Calculated properties

An In atom (bonded to 5 O; to 6 O without the defect; 2.57 Å from the defect) at an O vacancy holding two H (charge 0; as two H on metals; the missing O was bonded to 2 In, 1 Ga and 1 Zn; nearest metals Ga at 1.7 Å, Zn at 2.0 Å, In at 2.2 Å, In at 2.6 Å and Zn at 3.3 Å) in amorphous InGaZnO4 generated with a cooling rate of 3 K/ps was studied in LAK on r2SCAN geometries (remark: such values missed their lab check, which had only other elements; a learned potential made the glass), where its ¹¹⁵In NMR quadrupolar coupling parameter C_Q equals -242 MHz.